Simulation summary

| crystal | case | theory | remark | energy of the transition state relative to the gas-phase reactant [eV] |
|---|---|---|---|---|
| reaction Ni(CO)4* → Ni(CO)3* + CO* on Al/Ni-terminated NiAl(110) precovered with 4.3 CO per nm² | 0.94 nm² surface supercell | RPBE//rev-vdW-DF2 | any barrier to entering the layer is left out | 1.21 |